Simulation summary

glassy GeSe₂, reaction Ge-Se + H2O → Ge-OH + H-Se of one molecule with one Ge-Se bond, at one typical 2.36 Å bond of the attacked GeSe4 unit, leaving Se shared by 2 Ge with a bond angle of 95°, transition-state values | r2SCAN+rVV10 (remark: a learned potential made the glass; a higher saddle may lie on the way) | net Bader charge of the germanium atom under attack: 1.25 e | Bader effective charge of the departing Se atom: -0.57 e | Bader charge of the oxygen from the molecule: -1.21 e | Bader charge q(H) of the transferred atom: 0.42 e
glassy GeSe, reaction Ge-Se + H2 → Ge-H + H-Se of one molecule with one Ge-Se bond, at one 2.4 Å bond picked as typical, with the attacked Ge bonded to 2 Se and 2 Ge, and the leaving Se to 2 Ge at an angle of 96° to the bond, in the product | r2SCAN+rVV10 (remark: a learned potential made the glass) | net Bader charge of the germanium atom under attack: 0.50 e | Bader effective charge of the departing Se atom: -0.31 e | partial charge (Bader) on the attacking H of the molecule: -0.29 e | Bader charge q(H) of the transferred atom: 0.02 e
glassy GeS₂, reaction Ge-S + HCl → Ge-Cl + H-S of one molecule with one Ge-S bond, transition state for one 2.35 Å Ge–S bond chosen for a low TS energy, attacked Ge bonded to 2 S, leaving S bonded to 2 Ge with a bond angle of 83° | r2SCAN+rVV10 (remark: a learned potential made the glass; the attacked bond doesn't fully break) | net Bader charge of the germanium atom under attack: 0.93 e | Bader effective charge of the departing S atom: -0.76 e | Bader charge of the chlorine from the molecule: -0.42 e | Bader charge q(H) of the transferred atom: 0.36 e